First-principles data

trigonal In₃PdCa₃Ge₂ (space group P31m), neutral vacant In site (Vac_In), 27 atoms per supercell / r2SCAN / DOS near EF (about ±0.4 eV): 0.388 states/eV per atom
fluorite-type In₂Pt, substitutional Cu on the In site (Cu_In), 1/16 substitution / HSEsol / DOS near EF (about ±0.4 eV): 0.333 states/eV per atom
BaMoF6 (space group R-3), Cr substituting for Mo, 1 in 4 / HSE06 / DOS near EF (about ±0.4 eV): 0.199 states/eV per atom / spin polarisation in the vicinity of the Fermi level: 100 % / net magnetic moment of the simulation cell (spin only): 8 Bohr magnetons / max. atomic spin moment ms: 2.479 Bohr magnetons
tetragonal CuAg₂ (space group P4/nmm), substitutional Pb on the Ag site (Pb_Ag) (13-fold site), 1/16 substitution / SCAN+rVV10 / DOS near EF (about ±0.4 eV): 0.275 states/eV per atom
triclinic MoVTa₄C₄ (space group P-1) / r2SCAN / DOS near EF (about ±0.4 eV): 0.537 states/eV per atom
orthorhombic MoTiW₂Se₈ (space group Pmm2) / HSEsol+SOC (remark: doubtful: the average over energy may be far from the value at the Fermi level itself, and can even change the other way) / DOS near EF (about ±0.4 eV): 0.205 states/eV per atom
tetragonal ZnAg₂La₅ (space group I4/mcm), neutral La antisite on the Ag site (La_Ag), 32 atoms per supercell / PBEsol / DOS near EF (about ±0.4 eV): 1.123 states/eV per atom
γ-AlTi, substitutional Rh on the Ti site (Rh_Ti), Rh doping level: 6.25% / SCAN+rVV10 / DOS near EF (about ±0.4 eV): 0.791 states/eV per atom
tetragonal GaPt₄Sc₅ (space group P4/mmm), substitutional Al on the Ga site (Al_Ga), 1/4 substitution / r2SCAN / DOS near EF (about ±0.4 eV): 0.533 states/eV per atom
hexagonal CuPtBa₂Sb₂ (space group P-6m2), substitutional Ge on the Sb site (Ge_Sb) (next to 3 Pt), 1/8 substitution / HSE06 / DOS near EF (about ±0.4 eV): 0.280 states/eV per atom
monoclinic Pt₃Rh₈ (space group C2/m) / optPBE-vdW / DOS near EF (about ±0.4 eV): 1.544 states/eV per atom
tetragonal Au₂MnMg (space group P4/mmm), substitutional Re on the Mn site (Re_Mn), 1/8 substitution / PBEsol (remark: doubtful) / DOS near EF (about ±0.4 eV): 0.481 states/eV per atom / spin polarisation in the vicinity of the Fermi level: -18.69 % / net magnetic moment of the simulation cell (spin only): 26.86 Bohr magnetons / max. atomic spin moment ms: 3.884 Bohr magnetons
Ga6Al2N7P (space group P3m1), As substituting for N (site 3 of 7), 3.57% As / r2SCAN / DOS near EF (about ±0.4 eV): 0.036 states/eV per atom
Hf3TaS7Se (space group P3m1) / r²SCAN+D3(BJ) (remark: doubtful) / DOS near EF (about ±0.4 eV): 0.211 states/eV per atom
L11 AgPd, neutral Ag antisite on the Pd site (Ag_Pd), 32 atoms per supercell / SG4 / DOS near EF (about ±0.4 eV): 0.489 states/eV per atom
cubic GaNi₂Sc (space group Fm-3m) / r²SCAN+rVV10 / DOS near EF (about ±0.4 eV): 0.630 states/eV per atom